Calculated properties

clean (110) facet of W, HfCl4 adsorbed on a full inhibitor layer of CF3C2H4SH (bound by CF3C2H4SH → C3H4SF3* + ½ H2; 6.1 per nm²), less one molecule per cell,, 1.48 nm² cell, gas at 10 Pa | transition-state theory on r²SCAN+rVV10 (remark: not checked against measurements; the reference layer relaxed to a lower form; with estimated vibrations) | log₁₀ of the equilibrium fractional surface coverage of the undissociated molecule at 250 °C, reactions excluded -9.7
bare TiN(100), bis(ethylcyclopentadienyl)ruthenium adsorbed on a full inhibitor layer of butylsilane (bound by SiH3(nBu) → SiC4H11* + ½ H2; 5.6 per nm²), 1.78 nm² cell, gas at 10 Pa | transition-state theory on rev-vdW-DF2//r²SCAN+rVV10 (remark: not checked against measurements; with estimated vibrations) | log₁₀ of the equilibrium fractional surface coverage of the undissociated molecule at 250 °C, reactions excluded -11.1
amorphous HfO2 with 6.7 OH/nm², (cyclopentadienyl)tris(dimethylamido)hafnium adsorbed on a full inhibitor layer of octylphosphonic acid (bound by OctPO3H2 + OH* → PC8H17O3* + H* + H2O; 5.0 per nm²), less one molecule per cell,, 1.19 nm² cell, gas at 10 Pa | transition-state theory on rev-vdW-DF2//r²SCAN+rVV10 (remark: not checked against measurements; one patch of a glass that a learned potential made; the reference layer relaxed to a lower form; with estimated vibrations) | log₁₀ of the equilibrium fractional surface coverage of the undissociated molecule at 250 °C, reactions excluded -9.1
α-cristobalite SiO2(101) (Si-H coverage 4.9 nm⁻²), methoxo(methyl)bis(methylcyclopentadienyl)hafnium adsorbed, 1.63 nm² cell, gas at 10 Pa | transition-state theory on HSE06-D3(BJ)//r²SCAN+rVV10 (remark: not checked against measurements) | log₁₀ of the equilibrium fractional surface coverage of the undissociated molecule at 250 °C, reactions excluded -7.6
bare Ru(0001), RuO4 adsorbed on a full inhibitor layer of butyltrihydroxysilane (bound by Si(nBu)(OH)3 → SiC4H11O3* + ½ H2; 5.1 per nm²), less one molecule per cell,, 1.57 nm² cell, gas at 10 Pa | transition-state theory on r²SCAN+rVV10 (remark: not checked against measurements; the adsorbed precursor is ionized, so this holds only at about one per cell; the reference layer relaxed to a lower form; with estimated vibrations) | log₁₀ of the equilibrium fractional surface coverage of the undissociated molecule at 250 °C, reactions excluded -0.3